{"formula": "Al6GaBP8", "sg": "I-4m2", "case": "neutral Al antisite on the P site (AlP) (next to 1 B), 32-atom cell", "xc": "PBE+D4", "remark": "doubtful: the moment doesn't fit the electron count, so bands are partly filled on this k-mesh", "computed gap between filled and empty levels [eV]": 0.000}
{"formula": "InN", "sg": "Cmc21", "case": "S dopant on a N site (SN), under -2.25% of biaxial strain in the (11-20) plane, 1 in 16", "xc": "PBE+D3", "computed gap between filled and empty levels [eV]": 0.000}
{"formula": "ordered GeS0.5Se0.5", "case": "Al dopant on a Ge site (AlGe) (next to 2 S and 1 Se) in a sheet, 25% Al", "xc": "HSE03", "remark": "doubtful: the moment doesn't fit the electron count, so bands are partly filled on this k-mesh", "computed gap between filled and empty levels [eV]": 0.000, "net spin moment of the cell [μB]": 0.778, "largest spin moment on one atom [μB]": 0.185}
{"formula": "MnZnS2", "sg": "Cm", "case": "Al substituting for Zn, 1 in 8", "xc": "PBE0", "computed gap between filled and empty levels [eV]": 0.000}
{"formula": "4H-SnS2", "sg": "P63mc", "case": "P substituting for S (site 1 of 2), 1 in 16", "xc": "HSEsol", "computed gap between filled and empty levels [eV]": 0.434, "net spin moment of the cell [μB]": 1, "largest spin moment on one atom [μB]": 0.265}
{"formula": "GeBiSb3Te7", "sg": "P3m1", "xc": "DFT-PBE", "computed gap between filled and empty levels [eV]": 0.168}
{"formula": "ZrPtS2Se2", "case": "Cl substituting for Se (next to 1 Pt and 2 Zr) in a sheet, 25% Cl", "xc": "SCAN", "computed gap between filled and empty levels [eV]": 0.000}
{"formula": "ordered In0.5Ga0.5As0.75Sb0.25", "sg": "P1", "case": "neutral As vacancy defect (VAs) (site 3 of 3), 32-atom cell", "xc": "DFT (r2SCAN)", "computed gap between filled and empty levels [eV]": 0.000}